Computed values

[r2SCAN+rVV10] acetone adsorbed on amorphous SiO2 with 2.1 OSiMe3 and 2.1 OH per nm², undissociated, 0.69 molecules/nm² (remark: distant slab atoms move, so it may depend on the cell's size; one small patch, and a learned potential made the glass; the surface is metastable, as it has a lower form; at best metastable, as a reacted form is lower in r2SCAN+rVV10): shortest hydrogen bond (O-H···O, from the surface's H to the acceptor) = 1.65 Å, largest change in C-C bond length on adsorption = -0.015 Å, largest change in C-O bond length on adsorption = 0.013 Å
[r2SCAN+rVV10] atomic F on NH2/NH3-covered AlN(0001) (NH2 on 75% and NH3 on 25% of top Al atoms), areal density of adsorbates: 1.00 nm⁻² (remark: the slab has an unscreened polarization field): shortest hydrogen bond (N-H···F, from the surface's H to the acceptor) = 1.45 Å
[r2SCAN+rVV10] SiMe3(NMe2) adsorbed on TiN(111), with a full layer of NH in the places of the next N, undissociated, 1.08 molecules/nm² (remark: an idealized termination): shortest hydrogen bond (N-H···N, from the surface's H to the acceptor) = 2.19 Å
[r2SCAN+rVV10] BuOH adsorbed on β-Si3N4(0001) with 6.0 F and 6.0 NH per nm², undissociated, 0.67 molecules/nm²: shortest hydrogen bond (O-H···F, from the adsorbate's H to the acceptor) = 1.88 Å
[r2SCAN+rVV10] NH3 adsorbed on Si(111), with one OH on each top Si atom, coverage 0.87 per nm², intact (remark: an idealized termination): shortest hydrogen bond (O-H···N, from the surface's H to the acceptor) = 1.61 Å, largest change in N-H bond length on adsorption = 0.005 Å
[r2SCAN+rVV10] MeOH adsorbed on hydroxylated rutile SnO2(110), with 4.7 terminal OH and 4.7 bridging OH per nm², undissociated, 0.78 molecules/nm²: shortest hydrogen bond (O-H···O, from the surface's H to the acceptor) = 1.65 Å, largest change in O-H bond length on adsorption = 0.022 Å, largest change in C-O bond length on adsorption = 0.003 Å, largest change in C-H bond length on adsorption = -0.002 Å
[r2SCAN+rVV10] H2S adsorbed on amorphous Si2N2O with 1.7 NH2, 3.4 OH and 3.4 NH per nm², coverage 0.85 per nm², intact (remark: one small patch, and a learned potential made the glass; the surface is metastable, as it has a lower form): shortest hydrogen bond (S-H···N, from the adsorbate's H to the acceptor) = 2.22 Å, largest change in S-H bond length on adsorption = 0.016 Å
[r2SCAN+rVV10] H2O on GaN(10-10) (F on every top Ga, H on every top N, one each), undissociated, 1.01 molecules/nm²: shortest hydrogen bond (N-H···O, from the surface's H to the acceptor) = 2.07 Å, largest change in O-H bond length on adsorption = 0.007 Å
[r2SCAN+rVV10] SiMeCl3 adsorbed on hydroxylated α-Al2O3(0001), with 15.3 bridging OH per nm², undissociated, 0.73 molecules/nm²: shortest hydrogen bond (O-H···Cl, from the surface's H to the acceptor) = 2.58 Å, largest change in Si-Cl bond length on adsorption = 0.011 Å, largest change in Si-C bond length on adsorption = -0.008 Å, largest change in C-H bond length on adsorption = 0.002 Å
[r2SCAN+rVV10] HCOOH on hydroxyl-covered wurtzite ZnO (10-10) with μ1-OH, bridging OH and H2O densities of 3.0, 3.0 and 3.0 nm⁻², respectively, undissociated, 0.75 molecules/nm² (remark: at best metastable, as a reacted form is lower in r2SCAN+rVV10): shortest hydrogen bond (O-H···O, from the adsorbate's H to the acceptor) = 1.46 Å, largest change in O-H bond length on adsorption = 0.082 Å, largest change in C-O bond length on adsorption = -0.052 Å, largest change in C-H bond length on adsorption = 0.001 Å
[r2SCAN+rVV10] acetic acid adsorbed on Ge(100)-(2×1), with one OH and one H on each dimer, and every OH on the same side of the row, undissociated, 0.78 molecules/nm²: shortest hydrogen bond (O-H···O, from the adsorbate's H to the acceptor) = 1.57 Å, largest change in O-H bond length on adsorption = 0.047 Å, largest change in C-O bond length on adsorption = -0.042 Å, largest change in C-H bond length on adsorption = 0.003 Å
[r2SCAN+rVV10] MeSO3H adsorbed on hydroxylated anatase TiO2(001), with 4.7 terminal OH per nm², coverage 0.78 per nm², intact (remark: the real surface's reconstruction is left out; at best metastable, as a reacted form is lower in r2SCAN+rVV10): shortest hydrogen bond (O-H···O, from the adsorbate's H to the acceptor) = 1.51 Å, largest change in O-H bond length on adsorption = 0.061 Å, largest change in S-O bond length on adsorption = -0.060 Å
[r2SCAN+rVV10] atomic Cl adsorbed on 4H-SiC(0001), with one OH on each top Si atom, coverage 1.02 per nm² (remark: a self-trapped state could be lower; the gap nearly closes, so it's sensitive to the cell and method; an idealized termination): shortest hydrogen bond (O-H···Cl, from the surface's H to the acceptor) = 1.87 Å
[r2SCAN+rVV10] SiMe3(NHSiMe3) adsorbed on amorphous InGaZnO4 with 6.9 OH per nm², undissociated, 0.86 molecules/nm² (remark: one small patch, and a learned potential made the glass; the surface is metastable, as it has a lower form): shortest hydrogen bond (O-H···N, from the surface's H to the acceptor) = 1.76 Å, largest change in Si-N bond length on adsorption = 0.024 Å, largest change in N-H bond length on adsorption = 0.020 Å